Calculated properties

Calculations on the band of the Si-N stretch of NH2 bonded to Hf and Si (one mode per cell) at the reacting site after the step N-H* + HfCl4 → N-HfCl3* + HCl on amorphous Si$_3$N$_4$ with surface NH$_2$ (4.3 nm⁻²) and NH (4.3 nm⁻²) (cell covering 1.2 square nanometres) with DFT-PBEsol (remark: not checked against measurements; one small patch, and a learned potential made the glass; the product may have lower forms) yield an infrared intensity per cell for polarization perpendicular to the surface of 4.2 km/mol.

With DFT-PBEsol, we obtain for the band of the bend of OH bonded to Si (mixed with the Si-O stretch of OH bonded to Si; motion of the slab's own bonds; the lower in wavenumber of 2 such; one mode per cell) at the reacting site after the step O-H* + Si(nPr)(OMe)3 → O-Si(OMe)3* + C3H8 on OH-terminated amorphous SiO$_2$ (4.1 OH nm⁻²) (cell covering 1.5 square nanometres) (remark: not checked against measurements; one small patch, and a learned potential made the glass; the product may have lower forms; rough, from few k-points) an absolute IR intensity A per cell (E ∥ surface, both directions summed) of 5.9 km/mol.